{"formula": "ZnMnIn2F6", "sg": "Fm-3m", "xc": "r²SCAN+U", "Zn 3d electron count per atom (filled states)": 10, "band center ε_3d − E_VBM of occupied Zn states [eV]": -4.74, "Mn 3d electron count per atom (filled states)": 5.1, "band center ε_3d − E_VBM of occupied Mn states [eV]": -1.97, "In 5s electron count per atom (filled states)": 1.9, "band center ε_5s − E_VBM of occupied In states [eV]": -1.36}
{"formula": "NiCuAu2", "sg": "Cmmm", "xc": "r²SCAN", "C11 [GPa]": 198, "C12 [GPa]": 159, "C13 [GPa]": 147, "C22 [GPa]": 180, "C23 [GPa]": 158, "C33 [GPa]": 202}
{"formula": "Ba3VO6", "sg": "Cmc21", "xc": "r²SCAN", "net magnetization [T]": 0.059}
{"formula": "ordered Ba0.375Sr0.375Ca0.25", "sg": "Immm", "xc": "r²SCAN", "K_0 [GPa]": 11}
{"formula": "La8IrZn2", "sg": "C2/m", "xc": "r²SCAN", "unscreened plasma energy of the conduction electrons [eV]": 2.26, "minimum Drude plasma frequency over polarization directions [eV]": 1.97, "lowest volume plasmon energy E_p [eV]": 10.87, "localized surface plasmon resonance quality factor −ε_1/ε_2 at 633 nm": 0.43, "α_s (opaque sample) [%]": 35, "visible light transmittance of a 10 nm film [%]": 21}
{"formula": "NbN2F5", "sg": "Imm2", "xc": "r²SCAN+rVV10", "electron effective mass m* [m₀]": 5.10}
{"formula": "Mg2RhIrO6", "sg": "R3", "xc": "HSE", "calculated energy band gap [eV]": 0.29}
{"formula": "Pd2Pt9Ag", "sg": "P4/mmm", "xc": "r²SCAN", "fractional change in magnetic moment per fractional change in volume": 9.82, "bulk modulus (K) [GPa]": 240}
{"formula": "C15H13N3OS2", "sg": "P-1", "xc": "r²SCAN+rVV10 shifted to the HSE06 gap", "photon energy at which the direct absorption coefficient reaches 1 μm⁻¹ [eV]": 4.12, "calculated E_onset − E_g [eV]": 0.05, "photon energy at which the direct absorption coefficient reaches 10 μm⁻¹ [eV]": 4.28, "α at 589 nm (direct transitions only) [per μm]": 0.00, "limiting efficiency of a 0.5-micrometre-thick solar cell based on the direct absorption spectrum [%]": 0.0}
{"formula": "Hf2Be17", "sg": "P63/mmc", "xc": "r²SCAN", "ΔH_f [eV atom⁻¹]": -0.24}
{"formula": "TaNb4Sn", "sg": "C2/m", "xc": "r²SCAN", "L*": 79, "redness (a*)": 0.00, "b* coordinate in CIELAB colour space": 4, "chroma C*": 4}
{"formula": "Y4Mg3Cu", "sg": "P4/mmm", "xc": "r²SCAN", "K_0 [GPa]": 48}
{"formula": "Ca2TiIr3Ge4", "sg": "P-4m2", "xc": "r²SCAN", "mean Bader atomic volume of calcium [Å³]": 13.2, "mean Bader atomic volume of titanium [Å³]": 11.3, "mean Bader atomic volume of iridium [Å³]": 25.0, "mean Bader atomic volume of germanium [Å³]": 17.7}
{"formula": "La2RhPd", "sg": "P21/m", "xc": "r²SCAN", "C46 [GPa]": 4.1}
{"formula": "ZrGe", "sg": "Cmcm", "xc": "HSE", "calculated energy band gap [eV]": 0.00, "experimental value": "ZrGe (Pnma): band gap = 0 eV (metallic, no gap)"}
{"formula": "La3YIn12", "sg": "P4/mmm", "xc": "r²SCAN", "product of resistivity and electron mean free path along the least favourable axis [×10⁻¹⁶ Ω m²]": 13.9}
{"formula": "Cs3Ga3V4O16", "sg": "P-1", "xc": "r²SCAN", "mean atomic volume [Å3/atom]": 16.3}
{"formula": "BaMg2Au3", "sg": "Cmcm", "xc": "r²SCAN", "intraband plasma frequency [eV]": 3.56, "root-mean-square Fermi velocity [×10⁵ m/s]": 5.35, "interconnect figure of merit ρλ [×10⁻¹⁶ Ω m²]": 22.8, "minimum unscreened plasma frequency [eV]": 3.19, "plasma frequency along the direction where it is highest [eV]": 3.86, "product of resistivity and electron mean free path along the most favourable axis [×10⁻¹⁶ Ω m²]": 20.8}
{"formula": "Eu3TcO6", "sg": "R-3", "xc": "HSE", "calculated band gap in one spin channel [eV]": 4.81}
{"formula": "CuP2S6", "sg": "C2/c", "xc": "r²SCAN", "ratio of bulk modulus to shear modulus": 2.16, "P-wave velocity V_P [km s⁻¹]": 4.20, "speed of sound (transverse waves) [km s⁻¹]": 2.24, "mean sound velocity v_m [km s⁻¹]": 2.51, "Debye temperature [K]": 269, "lower limit of lattice thermal conductivity [W m-1 K-1]": 0.63}
{"formula": "KY2CuBr8", "sg": "P-1", "xc": "r²SCAN+rVV10", "first-neighbor distance r(Cu–Br) [angstrom]": 2.29, "first-neighbor distance r(Y–Br) [angstrom]": 2.68, "first-neighbor distance r(K–Br) [angstrom]": 3.07}
{"formula": "La2In3", "sg": "P4/mbm", "xc": "r²SCAN", "ε_2^inter(3 eV)": 11, "ε_2^inter(5 eV)": 8.0}
{"formula": "cubic K2TeBr6", "sg": "Fm-3m", "xc": "r²SCAN+rVV10", "first-neighbor distance r(Te–Br) [angstrom]": 2.70, "first-neighbor distance r(K–Br) [angstrom]": 3.76}
{"formula": "CoIrAl2", "sg": "P4/mmm", "xc": "r²SCAN", "ΔH_f [eV atom⁻¹]": -0.79}
{"formula": "FeGaAl", "sg": "I4mm", "xc": "r²SCAN", "calculated energy band gap [eV]": 0.00}
{"formula": "MgPd14Ga", "sg": "P4/mmm", "xc": "r²SCAN", "Mg-site V_zz [×10²¹ V/m²]": -0.17, "(V_xx − V_yy)/V_zz at the Mg site": 0.00, "absolute value of eQV_zz/h at the magnesium nucleus [MHz]": 0.802, "highest nuclear quadrupole resonance frequency of magnesium [MHz]": 0.240, "Ga-site V_zz [×10²¹ V/m²]": -1.01, "(V_xx − V_yy)/V_zz at the Ga site": 0.00}
{"formula": "YMoB3", "sg": "P21/m", "xc": "r²SCAN", "C44 [GPa]": 178, "C55 [GPa]": 147, "C66 [GPa]": 165, "C15 [GPa]": -17.9, "C25 [GPa]": 1.9, "C35 [GPa]": 34.7}
{"formula": "V2RuGe", "sg": "Ama2", "xc": "r²SCAN", "net magnetic moment μ [Bohr magnetons per atom]": 0.00}
{"formula": "Y3Ni2In3", "sg": "P-62m", "xc": "r²SCAN", "remark": "metallic, and in good metals electrons carry most of the heat", "ratio of bulk modulus to shear modulus": 2.38, "P-wave velocity V_P [km s⁻¹]": 4.21, "speed of sound (transverse waves) [km s⁻¹]": 2.19, "mean sound velocity v_m [km s⁻¹]": 2.45, "Debye temperature [K]": 260, "lower limit of lattice thermal conductivity [W m-1 K-1]": 0.61}
{"formula": "VSiAs", "sg": "P4/nmm", "xc": "r²SCAN", "reflectance (λ = 450 nm) [%]": 54, "reflectance (λ = 550 nm) [%]": 52, "reflectance (λ = 633 nm) [%]": 51, "reflectance (λ = 650 nm) [%]": 51}
{"formula": "BiSc2IrO8", "sg": "Cmmm", "xc": "r²SCAN", "electron density-of-states effective mass [m₀]": 12, "effective density of states in the conduction band at 300 K [per cm³]": 1e+21, "energy of the next same-spin conduction band above the lowest conduction band [eV]": 0.04, "effective hole mass [m₀]": 3.5, "hole density-of-states effective mass [m₀]": 6.0, "hole effective density of states (Nv) at 300 K [per cm³]": 3.7e+20}
{"formula": "Zn2NiMn3O8", "sg": "C2/m", "xc": "r²SCAN+U", "Ni magnetic moment [μB]": -1.67}